Computed values

At the PBE0-D3(BJ)//ωB97X-D3(BJ) level, the dissociation of CF3CH2CH3 into CF3CH2CH2 and H in the gas phase (parent molecule: 1,1,1-trifluoropropane) (remark: not checked against measurements) shows a bond dissociation energy (BDE) at 0 K of 4.20 eV.
According to PBE0-D3(BJ)//ωB97X-D3(BJ), the gas-phase dissociation AlMe2(NHtBu) → AlMe(NHtBu) + CH3 (remark: not checked against measurements) has a bond dissociation energy (BDE) at 0 K of 3.38 eV.
At the ωB97M-V//ωB97X-D3(BJ) level, the gas-phase dissociation AlCl2(NCO) → AlCl2 + NCO (remark: not checked against measurements) shows a bond dissociation energy (BDE) at 0 K of 5.21 eV.
According to ωB97M-V//ωB97X-D3(BJ), the reaction Pt(CO)2(OH2)(g) → Pt(CO)2(g) + H2O(g) (remark: not checked against measurements) has a bond dissociation energy (BDE) at 0 K of 0.09 eV.
According to PBE0-D3(BJ)//ωB97X-D3(BJ), the gas-phase dissociation Sn(allyl)Cl3 → Sn(allyl)Cl2 + Cl (remark: not checked against measurements) has a bond dissociation energy (BDE) at 0 K of 3.52 eV.
According to PBE0-D3(BJ)//ωB97X-D3(BJ), the reaction CHF2CH2(g) → CHF2(g) + CH2(g) (parent molecule: 2,2-difluoroethyl radical) (remark: not checked against measurements) has a bond dissociation energy (BDE) at 0 K of 4.31 eV.
According to PBE0-D3(BJ)//ωB97X-D3(BJ), the gas-phase dissociation SnCl3(SMe) → SnCl2(SMe) + Cl (remark: not checked against measurements) has a bond dissociation energy (BDE) at 0 K of 3.49 eV.
At the ωB97M-V//ωB97X-D3(BJ) level, the gas-phase dissociation W(vinyl)F5 → W(vinyl)F4 + F (remark: not checked against measurements) shows a bond dissociation energy (BDE) at 0 K of 4.06 eV.